Simulation summary

1. gas-phase reaction Ru(PhEt)(chd) → Ru(chd) + PhEt, PhEt: ethylbenzene, chd: 1,3-cyclohexadiene: a collision-limit estimate on ωB97M-V//PBE0-D3(BJ) (remark: not checked against measurements; unsure, as CCSD(T) disagrees) log10 of the upper limit to the high-pressure-limit rate constant (s⁻¹) at 200 °C -13.8, log10 of the upper limit to the high-pressure-limit rate constant (s⁻¹) at 300 °C -7.9, log10 of the upper limit to the high-pressure-limit rate constant (s⁻¹) at 400 °C -3.8
2. the gas-phase reaction [AlMe2(SMe)]2 → 2 AlMe2(SMe): a collision-limit estimate on r2SCAN-D4//PBE0-D3(BJ) (remark: not checked against measurements) log10 of the upper limit to the high-pressure-limit rate constant (s⁻¹) at 200 °C 1.6, log10 of the upper limit to the high-pressure-limit rate constant (s⁻¹) at 300 °C 5.0, log10 of the upper limit to the high-pressure-limit rate constant (s⁻¹) at 400 °C 7.3
3. gas-phase reaction Al(OMe)3 → Al(OMe)2 + OMe: a collision-limit estimate on r2SCAN-D4//PBE0-D3(BJ) (remark: not checked against measurements) log10 of the upper limit to the high-pressure-limit rate constant (s⁻¹) at 200 °C -29.5, log10 of the upper limit to the high-pressure-limit rate constant (s⁻¹) at 300 °C -21.0, log10 of the upper limit to the high-pressure-limit rate constant (s⁻¹) at 400 °C -14.9
4. gas-phase reaction AlEt2 → AlEt + Et: a collision-limit estimate on ωB97M-V//PBE0-D3(BJ) (remark: not checked against measurements) log10 of the upper limit to the high-pressure-limit rate constant (s⁻¹) at 200 °C 2.1, log10 of the upper limit to the high-pressure-limit rate constant (s⁻¹) at 300 °C 5.1, log10 of the upper limit to the high-pressure-limit rate constant (s⁻¹) at 400 °C 7.3
5. gas-phase reaction GaMe2(OSiH3) → GaMe2 + OSiH3: a collision-limit estimate on ωB97M-V//PBE0-D3(BJ) (remark: not checked against measurements) log10 of the upper limit to the high-pressure-limit rate constant (s⁻¹) at 200 °C -34.0, log10 of the upper limit to the high-pressure-limit rate constant (s⁻¹) at 300 °C -24.8, log10 of the upper limit to the high-pressure-limit rate constant (s⁻¹) at 400 °C -18.4
6. the gas-phase reaction [Hf(OH)4]2 → 2 Hf(OH)4: a collision-limit estimate on CCSD(T)//PBE0-D3(BJ) (remark: not checked against measurements) log10 of the upper limit to the high-pressure-limit rate constant (s⁻¹) at 200 °C 4.4, log10 of the upper limit to the high-pressure-limit rate constant (s⁻¹) at 300 °C 7.4, log10 of the upper limit to the high-pressure-limit rate constant (s⁻¹) at 400 °C 9.4
7. gas-phase reaction MgCpH → MgCp + H: a collision-limit estimate on ωB97M-V//PBE0-D3(BJ) (remark: not checked against measurements) log10 of the upper limit to the high-pressure-limit rate constant (s⁻¹) at 200 °C -17.8, log10 of the upper limit to the high-pressure-limit rate constant (s⁻¹) at 300 °C -11.9, log10 of the upper limit to the high-pressure-limit rate constant (s⁻¹) at 400 °C -7.7
8. the gas-phase reaction [NbI5]2 → 2 NbI5: a collision-limit estimate on ωB97M(2)//PBE0-D3(BJ) (remark: not checked against measurements) log10 of the upper limit to the high-pressure-limit rate constant (s⁻¹) at 200 °C 10.6, log10 of the upper limit to the high-pressure-limit rate constant (s⁻¹) at 300 °C 12.4
9. the gas-phase reaction [Al(OEt)3]2 → 2 Al(OEt)3: a collision-limit estimate on PBE0-D3(BJ) (remark: not checked against measurements) log10 of the upper limit to the high-pressure-limit rate constant (s⁻¹) at 200 °C -9.9, log10 of the upper limit to the high-pressure-limit rate constant (s⁻¹) at 300 °C -4.5, log10 of the upper limit to the high-pressure-limit rate constant (s⁻¹) at 400 °C -0.8
10. gas-phase reaction InH2Et → InH2 + Et: a collision-limit estimate on CCSD(T)//PBE0-D3(BJ) (remark: not checked against measurements) log10 of the upper limit to the high-pressure-limit rate constant (s⁻¹) at 200 °C -8.9, log10 of the upper limit to the high-pressure-limit rate constant (s⁻¹) at 300 °C -4.2, log10 of the upper limit to the high-pressure-limit rate constant (s⁻¹) at 400 °C -0.8
11. gas-phase reaction HfFCl3 → HfFCl2 + Cl: a collision-limit estimate on ωB97M-V//PBE0-D3(BJ) (remark: not checked against measurements) log10 of the upper limit to the high-pressure-limit rate constant (s⁻¹) at 200 °C -38.7, log10 of the upper limit to the high-pressure-limit rate constant (s⁻¹) at 300 °C -29.0, log10 of the upper limit to the high-pressure-limit rate constant (s⁻¹) at 400 °C -22.1
12. the gas-phase reaction Cr(C2H4)(CO)5 → Cr(CO)5 + C2H4: a collision-limit estimate on ωB97M(2)//PBE0-D3(BJ) (remark: not checked against measurements) log10 of the upper limit to the high-pressure-limit rate constant (s⁻¹) at 200 °C 3.3, log10 of the upper limit to the high-pressure-limit rate constant (s⁻¹) at 300 °C 5.9, log10 of the upper limit to the high-pressure-limit rate constant (s⁻¹) at 400 °C 7.7
13. gas-phase reaction ScCl3(PH3) → ScCl3 + PH3: a collision-limit estimate on ωB97M-V//PBE0-D3(BJ) (remark: not checked against measurements) log10 of the upper limit to the high-pressure-limit rate constant (s⁻¹) at 200 °C 7.6, log10 of the upper limit to the high-pressure-limit rate constant (s⁻¹) at 300 °C 9.3, log10 of the upper limit to the high-pressure-limit rate constant (s⁻¹) at 400 °C 10.4
14. gas-phase reaction Zr(NHMe)(NMe2)3 → Zr(NMe2)3 + NHMe: a collision-limit estimate on ωB97M(2)//PBE0-D3(BJ) (remark: not checked against measurements) log10 of the upper limit to the high-pressure-limit rate constant (s⁻¹) at 200 °C -24.4, log10 of the upper limit to the high-pressure-limit rate constant (s⁻¹) at 300 °C -16.9, log10 of the upper limit to the high-pressure-limit rate constant (s⁻¹) at 400 °C -11.6
15. gas-phase reaction InCl2(Me-amd) → InCl(Me-amd) + Cl, Me-amd: N,N'-dimethylacetamidinato: a collision-limit estimate on ωB97M-V//PBE0-D3(BJ) (remark: not checked against measurements) log10 of the upper limit to the high-pressure-limit rate constant (s⁻¹) at 200 °C -26.9, log10 of the upper limit to the high-pressure-limit rate constant (s⁻¹) at 300 °C -19.2, log10 of the upper limit to the high-pressure-limit rate constant (s⁻¹) at 400 °C -13.8
16. gas-phase reaction [Zn(SiH3)2]2 → 2 Zn(SiH3)2: a collision-limit estimate on r2SCAN-D4//PBE0-D3(BJ) (remark: not checked against measurements) log10 of the upper limit to the high-pressure-limit rate constant (s⁻¹) at 200 °C 11.7, log10 of the upper limit to the high-pressure-limit rate constant (s⁻¹) at 300 °C 12.5, log10 of the upper limit to the high-pressure-limit rate constant (s⁻¹) at 400 °C 13.1
17. the gas-phase reaction Zn(acac)2(PMe3) → Zn(acac)2 + PMe3, acac: acetylacetonato: a collision-limit estimate on PBE0-D3(BJ) (remark: not checked against measurements) log10 of the upper limit to the high-pressure-limit rate constant (s⁻¹) at 200 °C 12.2
18. gas-phase reaction Pt(acac)2 → Pt(acac) + acac, acac: acetylacetonato: a collision-limit estimate on ωB97M-V//PBE0-D3(BJ) (remark: not checked against measurements) log10 of the upper limit to the high-pressure-limit rate constant (s⁻¹) at 200 °C -27.3, log10 of the upper limit to the high-pressure-limit rate constant (s⁻¹) at 300 °C -18.6, log10 of the upper limit to the high-pressure-limit rate constant (s⁻¹) at 400 °C -12.5
19. gas-phase reaction [ZnHEt]2 → 2 ZnHEt: a collision-limit estimate on ωB97M(2)//PBE0-D3(BJ) (remark: not checked against measurements; at the collision or kT/h limit) log10 of the upper limit to the high-pressure-limit rate constant (s⁻¹) at 200 °C 13.0
20. gas-phase reaction Te(hmds)2 → Te(hmds) + hmds, hmds: bis(trimethylsilyl)amido: a collision-limit estimate on ωB97M(2)//PBE0-D3(BJ) (remark: not checked against measurements) log10 of the upper limit to the high-pressure-limit rate constant (s⁻¹) at 200 °C -4.6, log10 of the upper limit to the high-pressure-limit rate constant (s⁻¹) at 300 °C 0.1, log10 of the upper limit to the high-pressure-limit rate constant (s⁻¹) at 400 °C 3.5
21. gas-phase reaction ReBr2 → ReBr + Br: a collision-limit estimate on r2SCAN-D4//PBE0-D3(BJ) (remark: not checked against measurements; a ground state's spin is unsure; the program warned about an electronic state) log10 of the upper limit to the high-pressure-limit rate constant (s⁻¹) at 200 °C -31.5, log10 of the upper limit to the high-pressure-limit rate constant (s⁻¹) at 300 °C -23.1, log10 of the upper limit to the high-pressure-limit rate constant (s⁻¹) at 400 °C -17.2
22. gas-phase reaction Ge(tfac)2 → Ge(tfac) + tfac, tfac: trifluoroacetylacetonato: a collision-limit estimate on PBE0-D3(BJ) (remark: not checked against measurements) log10 of the upper limit to the high-pressure-limit rate constant (s⁻¹) at 200 °C -14.2, log10 of the upper limit to the high-pressure-limit rate constant (s⁻¹) at 300 °C -8.0, log10 of the upper limit to the high-pressure-limit rate constant (s⁻¹) at 400 °C -3.7
23. gas-phase reaction TaCl3(OH)2 → TaCl2(OH)2 + Cl: a collision-limit estimate on CCSD(T)//PBE0-D3(BJ) (remark: not checked against measurements) log10 of the upper limit to the high-pressure-limit rate constant (s⁻¹) at 200 °C -25.6, log10 of the upper limit to the high-pressure-limit rate constant (s⁻¹) at 300 °C -18.1, log10 of the upper limit to the high-pressure-limit rate constant (s⁻¹) at 400 °C -12.9
24. the gas-phase reaction Rh(CO)3 → Rh(CO)2 + CO: a collision-limit estimate on ωB97M(2)//PBE0-D3(BJ) (remark: not checked against measurements) log10 of the upper limit to the high-pressure-limit rate constant (s⁻¹) at 200 °C 2.1, log10 of the upper limit to the high-pressure-limit rate constant (s⁻¹) at 300 °C 4.8, log10 of the upper limit to the high-pressure-limit rate constant (s⁻¹) at 400 °C 6.7